Computed values

ZnCd3S2Te2 (space group Fmm2) was studied in r2SCAN meta-GGA, where its theoretical density equals 5.287 g/cm³, its mean NN distance equals 2.522 angstrom, its unit-cell parameter a equals 8.596 angstrom, its unit-cell parameter b equals 8.722 angstrom, its c lattice constant equals 12.10 angstrom and its average nearest-neighbor distance at the 4-coordinate Zn site equals 2.504 angstrom. Within r2SCAN meta-GGA, HfPtAl (space group P63/mmc) is found to have a theoretical density of 12.99 g/cm³, a mean NN distance of 2.686 angstrom, a unit-cell parameter a of 4.411 angstrom, a c lattice constant of 6.078 angstrom and an average nearest-neighbor distance at the 14-coordinate Hf site of 2.976 angstrom. Within r2SCAN meta-GGA, Hg2SiSe4 (space group I-4) is found to have a theoretical density of 6.650 g/cm³, a mean NN distance of 2.407 angstrom, a unit-cell parameter a of 5.717 angstrom, a c lattice constant of 11.38 angstrom and a mean nearest-neighbor distance d_NN(Se) of 2.292 angstrom. Within r2SCAN meta-GGA, As5 B2 In3 (space group #160) is found to have a theoretical density of 5.491 g/cm³, a mean NN distance of 2.333 angstrom, a unit-cell parameter a of 3.953 angstrom, a c lattice constant of 49.66 angstrom and an average nearest-neighbor distance at the 4-coordinate In site of 2.561 angstrom.